We ran rev-vdW-DF2 on Bi3InS6 (space group P21/m) and found that its net magnetic moment is 0.0 μB per atom.
We ran r²SCAN on Li2Sr3Sc2O5S2 (space group I4/mmm) and found that its net magnetic moment is 0.0 μB per atom.
We ran r2SCAN+U+rVV10 on FeTe3O7Cl (space group P2_1/c) and found that its net magnetic moment is 0.0 μB per atom.
We ran r2SCAN+rVV10 on Sr3Ga2O6 (space group I4/mmm) and found that its net magnetic moment is 0.0 μB per atom.